1. isolated Mo adatom on Cu(110) under 1.5% biaxial compressive strain: transition-state theory on RPBE with r2SCAN+rVV10's prefactor (remark: not checked against measurements; the adatom is metastable, as it's lower once it enters or rearranges the surface; functionals disagree on its spin; the prefactor is assumed, and may be tenfold off; only a scale, as the barrier is under 3 kT) rate per path of exchange with a surface atom (250 °C) 1.2e+11 s⁻¹, rate per path of exchange with a surface atom (400 °C) 2.2e+11 s⁻¹
2. single Cu atom adsorbed on a pseudomorphic Ag bilayer on W(110): transition-state theory on r2SCAN+rVV10 (remark: not checked against measurements; a lower site may have been missed; a lower route may have been missed; the added element's arrangement is assumed; the prefactor is assumed, and may be tenfold off) rate per path of exchange with a surface atom (25 °C) 0.21 s⁻¹, rate per path of exchange with a surface atom (100 °C) 92 s⁻¹, rate per path of exchange with a surface atom (250 °C) 94000 s⁻¹, rate per path of exchange with a surface atom (400 °C) 4.4e+06 s⁻¹
3. a single Co adatom on Mo(110) with Si in a quarter of its top layer: transition-state theory on RPBE with r2SCAN+rVV10's prefactor (remark: not checked against measurements; functionals disagree on its spin; the added element's arrangement is assumed; the prefactor is assumed, and may be tenfold off) rate per path of exchange with a surface atom (25 °C) 73 s⁻¹, rate per path of exchange with a surface atom (100 °C) 11000 s⁻¹, rate per path of exchange with a surface atom (250 °C) 3.3e+06 s⁻¹, rate per path of exchange with a surface atom (400 °C) 8e+07 s⁻¹
4. single ruthenium adatom on Co(0001) whose surface layer is a quarter Ti: transition-state theory on r2SCAN+rVV10 with RPBE's prefactor (remark: not checked against measurements; the added element's arrangement is assumed; the prefactor is assumed, and may be tenfold off) rate per path of exchange with a surface atom (25 °C) 1.4e-06 s⁻¹, rate per path of exchange with a surface atom (100 °C) 0.0068 s⁻¹, rate per path of exchange with a surface atom (250 °C) 100 s⁻¹, rate per path of exchange with a surface atom (400 °C) 21000 s⁻¹
5. single adsorbed copper atom on a pseudomorphic copper double layer supported on Ru(0001): transition-state theory on PBEsol with r2SCAN+rVV10's prefactor (remark: not checked against measurements; the added element's arrangement is assumed; the prefactor is assumed, and may be tenfold off) rate per path of exchange with a surface atom (25 °C) 52000 s⁻¹, rate per path of exchange with a surface atom (100 °C) 1.8e+06 s⁻¹, rate per path of exchange with a surface atom (250 °C) 1e+08 s⁻¹, rate per path of exchange with a surface atom (400 °C) 9.4e+08 s⁻¹